Computed values

tetragonal AuO<sub>4</sub>I (I-42m, no. 121) was studied in LDA (remark: doubtful: it relaxed to a cell whose proportions differ from the given one's by over 8%), where its calculated band-gap energy equals 0.00 eV.

rhombohedral Hf<sub>4</sub>TiCN<sub>4</sub> (R3m, no. 160) ((0001)-plane biaxial strain: -1.5%) was studied in PBEsol, where its V/N equals 10.9 A^3/atom.